First-principles data

[r2SCAN] CaMg2NiSe4 in Fmmm: energy of formation = -1.30 eV/atom
[BEEF-vdW] Pt2Pd3Cu in P4/mmm (remark: doubtful: it includes the strain energy of another functional's geometry): energy of formation = -0.03 eV/atom
[r2SCAN] tetragonal MoZr2Si2 in P4/mbm: energy of formation = -0.85 eV/atom
[r2SCAN+rVV10] trigonal Ag2ZnC2O6 in P-3: energy of formation = -1.13 eV/atom
[r2SCAN+D3(BJ)-ATM] triclinic ordered Hf0.5Ti0.5SnSeTe3 in P1 (remark: doubtful: it includes the strain energy of another functional's geometry): energy of formation = -0.58 eV/atom
[PET-MAD-S 1.6 (machine-learned potential)] tetragonal Au4NbCa3 in P4/mmm: energy of formation = -0.52 eV/atom
[r2SCAN] rhombohedral Pt3Mg2Si in R-3m: energy of formation = -0.87 eV/atom
[optB88-vdW] Mg4Pd3Cd in R-3m: energy of formation = -0.63 eV/atom
[SevenNet-l3i5 (machine-learned potential)] tetragonal AlAg2H5 in P4/mmm: energy of formation = 0.44 eV/atom
[PET-MAD-S 1.6+D3(BJ) (machine-learned potential)] NaCdInCl6 in P312: energy of formation = -1.61 eV/atom
[LDA] YScSe in P4/nmm: energy of formation = -1.21 eV/atom
[r2SCAN] trigonal Al3Ni2Ru4Ti3 in P-3m1, ordered, space group P-3m1, 67% unlike pairs: energy of formation = -0.81 eV/atom
[HSE06] InPbTe2 in P4/mmm (remark: doubtful: it includes the strain energy of another functional's geometry): energy of formation = -0.38 eV/atom
[PET-OMat-S (machine-learned potential)] orthorhombic Mn5PtCoFe in Pmm2: energy of formation = -0.07 eV/atom
[PBEsol] orthorhombic Sc4GeTe3 in Cmmm, ordered, space group Immm, 42% unlike pairs: energy of formation = -1.15 eV/atom
[r2SCAN] orthorhombic Zr4BaO9 in Pmmn: energy of formation = -3.65 eV/atom
[LDA] monoclinic Nb2PdSe6 in C2/m (remark: doubtful: it includes the strain energy of another functional's geometry): energy of formation = -0.65 eV/atom
[r2SCAN] Sc2Sn3N4 in P-3m1: energy of formation = -0.68 eV/atom
[PBEsol] tetragonal Zn2AuEuGe in I4mm: energy of formation = -0.54 eV/atom
[PBEsol] PtNi2Si6 in I4/mmm: energy of formation = -0.45 eV/atom
[RPA@r2SCAN] tetragonal Sc2YSiC in P4/mmm: energy of formation = -0.66 eV/atom
[r2SCAN] tetragonal AlCu7 in I4/mmm: energy of formation = -0.10 eV/atom
[RPA@r2SCAN] tetragonal CuCo2W in I4/mmm (remark: doubtful: it includes the strain energy of another functional's geometry): energy of formation = 0.15 eV/atom
[r2SCAN] orthorhombic Au4Pt in Immm: energy of formation = 0.02 eV/atom
[PBE+U] orthorhombic V2Ni2CoO8 in Cmce: energy of formation = -1.89 eV/atom
[PBEsol] orthorhombic uranium diarsenide in Pnma: energy of formation = -0.52 eV/atom; vs experiment: UAs2 (P4/nmm): formation enthalpy -251 kJ/mol, or -0.8671 eV/atom (298 K)
[MS1] trigonal ordered TiS0.5Se1.25Te0.25 in P3m1 (remark: doubtful: it includes the strain energy of another functional's geometry): energy of formation = -1.17 eV/atom
[OFR2] rhombohedral TiMn2CoO6 in R3 (remark: doubtful: it includes the strain energy of another functional's geometry): energy of formation = -2.06 eV/atom
[BEEF-vdW] cubic InSm3O in Pm-3m: energy of formation = -1.39 eV/atom
[HSE06] Li2GeSe3 in Imm2 (remark: doubtful: it includes the strain energy of another functional's geometry): energy of formation = -0.88 eV/atom
[r2SCAN] orthorhombic ordered Cs0.5Rb1.5RhSb2 in Amm2: energy of formation = -0.45 eV/atom
[r2SCAN+SOC] orthorhombic PdSrSi2 in Cmcm (remark: doubtful: it includes the strain energy of another functional's geometry): energy of formation = -0.63 eV/atom